Y-substituted wurtzite Al0.67Sc0.33N (8.33% cation-site substitution), stress-free, one quasi-random Al28Sc16Y4N48 cell; GGA-PBEsol; static permittivity perpendicular to c (at fixed strain): 10.66; static permittivity along c (at fixed strain): 15.07
wurtzite AlN:Zn (18.8% of cation sites) with compensating N vacancies (6.25% of N sites), stress-free, one quasi-random Al39Zn9N45 cell; GGA-PBEsol; static permittivity perpendicular to c (at fixed strain): 8.51; static permittivity along c (at fixed strain): 10.41
Si-doped wurtzite GaN with Si on 18.8% of cation sites and charge-compensating vacancies on 6.25% of cation sites, stress-free, one quasi-random Ga36Si9N48 cell; GGA-PBEsol (remark: not checked against measurements); static permittivity perpendicular to c (at fixed strain): 9.97; static permittivity along c (at fixed strain): 11.12
ZnO in the B4 (wurtzite) structure, (0001) film at +1% biaxial strain; r²SCAN (remark: not checked against measurements); static permittivity perpendicular to c (at fixed strain): 9.00; static permittivity along c (at fixed strain): 9.89
Be-substituted wurtzite ZnO (16.7% cation-site substitution), stress-free, one quasi-random Zn40Be8O48 cell; HSE (remark: not checked against measurements); static permittivity perpendicular to c (at fixed strain): 8.35; static permittivity along c (at fixed strain): 9.34
wurtzite GaN with Er on 8.33% of the cation sites, stress-free, one quasi-random Ga44Er4N48 cell; r2SCAN+rVV10 (remark: not checked against measurements); static permittivity perpendicular to c (at fixed strain): 9.97; static permittivity along c (at fixed strain): 11.35
B-substituted wurtzite AlN (16.7% cation-site substitution), (0001) film at +1% biaxial strain, one quasi-random Al40B8N48 cell; r²SCAN (remark: not checked against measurements); static permittivity perpendicular to c (at fixed strain): 9.27; static permittivity along c (at fixed strain): 10.13
w-AlN:In with In at 25% of cation sites, filling adjacent (0001) cation layers successively, stress-free, Al36In12N48 cell; r2SCAN+rVV10; static permittivity perpendicular to c (at fixed strain): 8.96; static permittivity along c (at fixed strain): 9.73
Mg-substituted wurtzite ZnO (66.7% cation-site substitution), (0001) film at -1% biaxial strain, one quasi-random Mg32Zn16O48 cell; GGA-PBEsol (remark: not checked against measurements); static permittivity perpendicular to c (at fixed strain): 6.59; static permittivity along c (at fixed strain): 7.63
wurtzite GaN with Sc on 50% of the cation sites, with the dopants filling whole columns along c, stress-free, Ga24Sc24N48 cell; HSE (remark: not checked against measurements); static permittivity perpendicular to c (at fixed strain): 10.72; static permittivity along c (at fixed strain): 13.81
Al-doped wurtzite Zn0.67Mg0.33O with Al on 8.33% of cation sites and charge-compensating vacancies on 4.17% of cation sites, stress-free, one quasi-random Zn26Mg16Al4O48 cell; r2SCAN+rVV10 (remark: not checked against measurements); static permittivity perpendicular to c (at fixed strain): 7.21; static permittivity along c (at fixed strain): 8.81
Sb-substituted wurtzite GaN (8.33% cation-site substitution), stress-free, one quasi-random Ga44Sb4N48 cell; DFT-LDA (remark: not checked against measurements); static permittivity perpendicular to c (at fixed strain): 13.03; static permittivity along c (at fixed strain): 14.52